trigonal BiInTe (01-13) in No. 164 was studied in r2SCAN+rVV10, where its work function equals 3.96 eV.

monoclinic C2ILaO6 in No. 15 was studied in evGW0 from r2SCAN, where its Eg^dir (evGW₀) equals 6.24 eV.

Within DFT-r2SCAN, a (111)-oriented surface of cubic KB6 (potassium hexaboride) in No. 221 (slab: large) is found to have an O adsorption energy (r2SCAN) of -1.37 eV.

A neutral O vacancy in Sr6YGa(BO3)6 in R-3 (O-rich) was studied in DFT-r2SCAN, where its formation energy E_f equals 6.01 eV.

A single silver impurity atom in orthorhombic B3Nb2 in No. 63 was studied in DFT-r2SCAN, where its Ag solution energy E_sol equals 2.59 eV, its Ag solution enthalpy at saturation equals 2.59 eV and its lattice volume change per dissolved silver atom equals 0.9 Å^3.

Within DFT-r2SCAN, trigonal BiO6Ru2 in No. 162 is found to have a density ρ of 7.31 g/cc, an energy relative to the most stable decomposition products of 28 meV atom⁻¹ and an E_coh of 4.71 eV atom⁻¹.

Within DFT-r2SCAN, ullmannite-type BiIrSe (211) (remark: may be polar) is found to have a specific surface energy of 1.16 J/m2.

Within HSEsol, rhombohedral F6GaV in No. 148 is found to have a calculated minimum direct band gap of 3.59 eV, a calculated band gap including spin-orbit coupling of 3.53 eV and a density ρ of 3.99 g/cc.

monoclinic Ir2Ni3 in No. 12 was studied in DFT-r2SCAN, where its density ρ equals 15.46 g/cc, its energy relative to the most stable decomposition products equals 28 meV atom⁻¹, its E_coh equals 5.63 eV atom⁻¹ and its electronic density of states at the Fermi level N(EF) equals 1.09 per eV per atom.

cubic CdHg3Te4 in No. 215 was studied in HSE06+D3, where its enthalpy of formation equals -0.26 eV atom⁻¹.

Within r2SCAN+rVV10, monoclinic Mg2SSe2Zn in No. 9 is found to have a percentage of total facet area from the dominant form in the equilibrium morphology of 33 % and an ECS sphericity of 0.905.

monoclinic LiO6ScSi2 (110) in No. 15 was studied in DFT-r2SCAN, where its specific surface energy equals 0.93 J/m2.

monoclinic AlCu6Zn3 in No. 11 was studied in DFT-r2SCAN, where its enthalpy of formation equals -0.13 eV atom⁻¹.

cubic BiRhS in No. 198 was studied in DFT-HSE06, where its cell volume per atom equals 19.3 Å3/atom.

Within DFT-r2SCAN, trigonal NiSb2Zn (01-11) in No. 164 (no spin) is found to have a work function of 4.46 eV.

Within the study of a defect (r2SCAN, against HSE06's band edges), the point defect Fe_{i} in cubic Ag3Ge5P6 in No. 217 is found to have an E_form (mid-gap Fermi level, growth conditions favoring the defect) of 2.61 eV and an interstitial formation energy at mid-gap (elemental reference) of 1.34 eV.

Within DFT-HSE06, cubic In5La3O12 in No. 230 is found to have a calculated minimum direct band gap of 3.67 eV.

A neutral O vacancy in Li2NiSn3O8 in R-3m (O-rich) was studied in DFT-r2SCAN, where its formation energy E_f equals 4.28 eV.

Within DFT-r2SCAN, SrGaN in P4/nmm is found to have a shear modulus G of 19 GPa and a modulus of elasticity of 51 GPa.

Within DFT-r2SCAN, tetragonal B2InIr2 (103) in No. 139 is found to have a specific surface energy of 1.29 J/m2.

rhombohedral In2Mg3S6 in No. 146 was studied in DFT-r2SCAN, where its density ρ equals 3.01 g/cc, its energy relative to the most stable decomposition products equals 55 meV atom⁻¹ and its E_coh equals 3.73 eV atom⁻¹.

orthorhombic RbVO3 (rubidium metavanadate) in No. 57 was studied in DFT-r2SCAN, where its separation between the STH level and the top of the valence band equals 1.64 eV and its self-trapping energy EST of a hole equals 0.67 eV.

Within DFT-HSE06, orthorhombic BaY2O4 (barium yttrium oxide) in No. 62 is found to have a HSE06 Fermi surface complexity factor for electrons of 1.2, a smallest principal electron effective mass (HSE06) of 0.38 m0, an effective mass m* of electrons along the axis of largest mass from the HSE06 hybrid functional of 1.11 m0, a smallest HSE06 direct gap between the first and second conduction bands near the band edge of 0.44 eV, an assured HSE06 conduction-band complexity factor of 1.2 and an assured electron density-of-states effective mass (HSE06) of 0.70 m0.

The (10-11) surface of In2Ti5N3 in R-3m was studied in DFT-r2SCAN, where its specific surface energy equals 1.69 J/m2.